DFT results

Calculations on GaN (hexagonal, P63mc) with 6.25% Bi occupancy on the N site (2.7×10²¹ cm⁻³) (periodic array of neutral dopants, at the undoped r2SCAN lattice, no spin-orbit coupling) with HSE06 on r²SCAN geometries (remark: not checked against measurements) yield a computed lowest in-gap impurity band centre, E − E_VBM of 0.72 eV, a computed bottom of the lowest dopant-induced band in the gap, with respect to the VBM of 0.57 eV, a computed lowest gap impurity band, upper edge above the VBM of 1.01 eV, a filling of the first impurity band in the gap of 100 %, a Bi weight of the lowest impurity band in the band gap of 36 % and a bismuth-neighbour weight of the lowest impurity band in the gap of 29 %.